First-principles data

With r2SCAN+rVV10, we obtain for monoclinic BaGa2Ge2O8 (P2_1/c) a density of 4.54 g/cm³, an energy above competing phases of 12 meV/atom and a cohesive energy of 5.26 eV/atom.
Calculations on Li3SrReN3 (R-3) with DFT-r2SCAN yield a density of 5.76 g/cm³, an energy above competing phases of -32 meV/atom and a cohesive energy of 4.35 eV/atom.
With r2SCAN+D4, we obtain for monoclinic SbXeF7 (P2_1/m) a density of 3.62 g/cm³ and an energy above competing phases of 18 meV/atom.
With r2SCAN+rVV10, we obtain for BaTl2Pb (P4/mmm) (no spin) a density of 9.73 g/cm³, a cohesive energy of 2.88 eV/atom and a states at Fermi level of 0.65 per eV per atom.
With r2SCAN+rVV10, we obtain for triclinic HgVO3 (P-1) a density of 7.26 g/cm³, an energy above competing phases of 43 meV/atom and a cohesive energy of 4.71 eV/atom.
With DFT-r2SCAN, we obtain for BaIn2Se4 (Cccm) a density of 5.04 g/cm³, an energy above competing phases of 8 meV/atom and a cohesive energy of 3.68 eV/atom.
With r2SCAN+rVV10, we obtain for FeIn2Se4 (R3m) a density of 5.48 g/cm³, an energy above competing phases of 72 meV/atom, a cohesive energy of 3.52 eV/atom and a states at Fermi level of 0.16 per eV per atom.
With r2SCAN+rVV10, we obtain for Co9Se8 (Fm-3m) a density of 7.02 g/cm³, an energy above competing phases of 85 meV/atom, a cohesive energy of 4.11 eV/atom and a states at Fermi level of 0.56 per eV per atom.
Calculations on Li2Fe3O5 (P1) with r2SCAN+U yield a density of 4.65 g/cm³ and an energy above competing phases of 22 meV/atom.
Calculations on tetragonal Ag2RaSnS4 (I-42m) with DFT-r2SCAN yield a density of 5.51 g/cm³, an energy above competing phases of 9 meV/atom and a cohesive energy of 3.69 eV/atom.
In the lab, PdF2 (phase not stated) shows a cohesive energy of 3.46 eV per atom (heats of formation). In the lab, PdF2 (tetragonal, P42/mnm) shows a density of 5.76 g/cm³ (298 K). Calculations on PdF2 (Pa-3) with DFT-r2SCAN yield a density of 6.33 g/cm³, an energy above competing phases of -95 meV/atom and a cohesive energy of 3.37 eV/atom.
With r2SCAN+rVV10, we obtain for monoclinic Y3SbSe6 (P2_1/m) a density of 4.93 g/cm³, an energy above competing phases of 38 meV/atom and a cohesive energy of 4.88 eV/atom.